Computed values

## amorphous multicomponent oxide with In, Ga and Zn cations in a mole ratio of 1:4:1, Ga atom (bonded to 4 O; 3.86 Å from the defect) at interstitial H (charge -1; as H on metal; nearest metals In at 1.9 Å, In at 2.0 Å, Zn at 2.8 Å, In at 2.9 Å and Ga at 3.2 Å)
r2SCAN meta-GGA results
remark: not checked against measurements; a learned potential made the glass; usually not the lowest form at this charge; without the cell's charged background, about 0.2 eV higher per unit of positive charge; with the core hole its sign may differ
initial-state Ga 1s binding-energy shift (relative to its element's mean in the defect-free film): 0.02 eV
initial-state Ga 1s binding-energy shift (relative to the same atom without the defect): -0.13 eV

## bare Ru(0001) surface, reaction Ru(EtCp)2 → C14H17Ru* + H* (by C-H scission; Ru(EtCp)2 = bis(ethylcyclopentadienyl)ruthenium) at a full inhibitor layer of diethyl sulfide (bound by Et2S → C2H5S* + C2H5*; 2.5 per nm²), less one molecule per cell,, 1.57 nm² supercell, gas pressure 10 Pa
transition-state theory on r2SCAN+rVV10 results
remark: not checked against measurements; an unconfirmed saddle; the inhibitors move aside, over an unknown barrier; with estimated vibrations
Arrhenius activation energy of the reaction from the adsorbed state (250 °C): 0.64 eV
log10 of the prefactor of the reaction from the adsorbed state in s⁻¹ (250 °C): 13.1
log10 of the rate constant of the reaction from the adsorbed state in s⁻¹ (250 °C): 6.9
log10 of the reverse rate constant in s⁻¹ (250 °C): 8.6
log10 of the reaction probability per collision (250 °C): -0.1

## amorphous InGaZnO4, O atom (bonded to 3 In and 1 Ga; 2.90 Å from the defect) at an O vacancy holding one H (charge -1; as H on metal; the missing O was bonded to 1 In, 2 Ga and 1 Zn; nearest metals Ga at 1.8 Å, Ga at 2.1 Å, In at 2.3 Å, Zn at 2.4 Å and In at 3.7 Å)
r2SCAN meta-GGA results
remark: such values missed their lab check; a learned potential made the glass; metals trap two of the electrons, and in HSE06 such forms are almost never as stable as charge +1
quadrupole coupling C_Q of ¹⁷O: -3.72 MHz
field-gradient asymmetry η: 0.54

## H interstitial defect in amorphous In2O3, averaged over samples, Fermi level at E_C, chemical potential from ½H2
HISS results
remark: a learned potential made the glass; not checked against measurements
formation energy at the most stable site (charge +1): -1.37 eV
formation energy at the most stable site (charge -1, counting only the hydride at -1): 0.63 eV